CoGaSn2Sb3 (space group P1); r2SCAN+rVV10; cell volume per atom 27 A^3/atom
Ga7Al4As11 (space group Imm2); HSE06; theoretical direct band gap 1.85 eV
orthorhombic Y5Ge (space group Pnma, #62); r2SCAN; cell volume per atom 31 A^3/atom
In2CrO3 (space group P-3); r2SCAN+U (remark: the magnetic order is undecided); maximum on-site magnetic moment 2.47 Bohr magnetons; μ_0M_s 0.41 T; spin polarization ratio at the Fermi energy (absolute value) 4 %; E(lowest non-FM order) − E(FM) 0.0 meV per magnetic atom
triclinic vanadium dioxide fluoride (VO2F) (space group P1, #1); r2SCAN; ΔHf -2.6 eV/atom
cubic SrCr3O4 (space group Pm-3n, #223); r2SCAN+U; ρ 5.28 g/cm^3
trigonal CoMnSe3 (space group P-3, #147); r2SCAN+rVV10; ρ 6.13 g/cm^3; energy relative to competing phases 50 meV/atom; atomization energy per atom 3.85 eV/atom; electronic DOS g(EF) 0.23 per eV per atom
orthorhombic MnGaSi (space group Fdd2, #43); r2SCAN; ΔHf -0.1 eV/atom
SrMo2O6 (space group P-1); r2SCAN; ΔHf -2.5 eV/atom
rhombohedral Cr2Ru2O11 (space group R-3c, #167); r2SCAN+U+rVV10; ρ 4.17 g/cm^3; energy relative to competing phases 69 meV/atom
hexagonal NbMn2AlC2 (10-11) (space group P6_3/mmc, #194); r2SCAN; surface energy γ 1.7 J m-2
monoclinic MnFe3B4 (space group Pm, #6), double counting: fixed, bands: r2scan, kelvin: 600; r2SCAN+DMFT at 600 K with a fixed double counting, paramagnetic; band gap of the paramagnetic state from DMFT 0.0 eV; maximum DMFT instantaneous local moment √⟨m_z²⟩ 2.18 Bohr magnetons
CuMgNi2O4 (space group I4/mcm); r2SCAN+U; largest altermagnetic splitting between spin-up and spin-down bands 0.82 eV; average AM spin splitting 0.273 eV; energy by which the lowest altermagnetic ordering is favored over its best non-AM competitor 13.5 meV per magnetic atom
orthorhombic InNbTe3 (space group Amm2, #38); r2SCAN+rVV10; theoretical electronic band gap 0.0 eV
Cu2FeAlO4 (space group P-3m1); r2SCAN+U; modulus of elasticity in shear 63 GPa; Young's modulus 169 GPa
BaNi2Cl6 (space group P-31m); r2SCAN+U; cell volume per atom 26 A^3/atom
monoclinic Ba3Nb2O8 (space group C2/c, #15); r2SCAN; total magnetic moment per atom 0.0 μ_B/atom
monoclinic Ni2AlZr2N5 (space group C2/m, #12); r2SCAN; ΔHf -1.0 eV/atom
SbBr (space group P21/m), (101) surface; r2SCAN+rVV10; surface energy γ 0.2 J m-2
cubic MgCr3Se4 (space group Pm-3m, #221); r2SCAN (remark: the magnetic order is undecided); total magnetic moment per atom 0.5 μ_B/atom
cubic RbBaAs (space group F-43m, #216); r2SCAN; modulus of elasticity in shear 9 GPa; Young's modulus 24 GPa
tetragonal BaHfN2 (space group P4/nmm, #129); r2SCAN; modulus of elasticity in shear 45 GPa; Young's modulus 119 GPa
double perovskite LiBa2ReO6; r2SCAN; cell volume per atom 13 A^3/atom
orthorhombic tricopper silicide (Cu3Si) (space group Pmmn, #59), spin-unpolarized; r2SCAN; cell volume per atom 12 A^3/atom